formula & system & theory & result \\
\hline
a 3-atom Al cluster on bare RuAl(110) & lowest heaped or upright form & DFT (PBEsol) & shortest Al-Al distance within the cluster 2.57 Å; shortest distance to a surface Ru atom 2.35 Å; net Bader charge on the cluster 2.02 e; net Hirshfeld spin moment on the cluster 0.0 μB; adhesion energy against the free cluster frozen in this shape (positive if bound) 7.87 eV \\
Al cluster of 6 atoms on β-Si$_{3}$N$_{4}$(10-10) carrying 4.5 NH$_{2}$/nm² and 4.5 NH/nm² & lowest-energy 3D or upright configuration & r2SCAN+rVV10 & shortest Al-Al distance within the cluster 2.50 Å; shortest distance to a surface N atom 2.02 Å; net Hirshfeld spin moment on the cluster 0.0 μB; adhesion energy against the free cluster frozen in this shape (positive if bound) 3.26 eV \\